Simulation summary

When a single titanium adatom at an A-type step, with its square microfacet, on Ru(0001) is calculated with transition-state theory on PBEsol (remark: the same calculation in r2SCAN+rVV10 missed its lab check on barriers), the per-path rate constant for hopping along the foot of the step at 25 °C is 59 s⁻¹, the per-path rate constant for hopping along the foot of the step at 100 °C is 9100 s⁻¹, the per-path rate constant for hopping along the foot of the step at 250 °C is 2.8e+06 s⁻¹ and the per-path rate constant for hopping along the foot of the step at 400 °C is 6.8e+07 s⁻¹. When a single Au adatom at an A step (with a square microfacet) of Cu(111) is calculated with transition-state theory on r2SCAN+rVV10 (remark: this method missed its lab check on barriers), the per-path rate constant for hopping along the foot of the step at 25 °C is 1.4e+07 s⁻¹, the per-path rate constant for hopping along the foot of the step at 100 °C is 1.5e+08 s⁻¹, the per-path rate constant for hopping along the foot of the step at 250 °C is 2.4e+09 s⁻¹ and the per-path rate constant for hopping along the foot of the step at 400 °C is 1.1e+10 s⁻¹. When a lone rhodium adatom at a B step on Rh(111) whose edge has titanium in every second site is calculated with transition-state theory on PBEsol (remark: the same calculation in r2SCAN+rVV10 missed its lab check on barriers; the adatom is metastable, as it's lower once it enters or rearranges the surface; the added element's arrangement is assumed), the per-path rate constant for hopping along the foot of the step at 25 °C is 130 s⁻¹, the per-path rate constant for hopping along the foot of the step at 100 °C is 14000 s⁻¹, the per-path rate constant for hopping along the foot of the step at 250 °C is 2.8e+06 s⁻¹ and the per-path rate constant for hopping along the foot of the step at 400 °C is 5.2e+07 s⁻¹. We ran transition-state theory on RPBE with r2SCAN+rVV10's prefactor on a single Ag adatom at a close-packed step of Mo(110) (remark: the same calculation in r2SCAN+rVV10 missed its lab check on barriers) and found that its per-path rate constant for hopping along the foot of the step at 25 °C is 1.7e+09 s⁻¹, its per-path rate constant for hopping along the foot of the step at 100 °C is 6.3e+09 s⁻¹ and its per-path rate constant for hopping along the foot of the step at 250 °C is 2.9e+10 s⁻¹.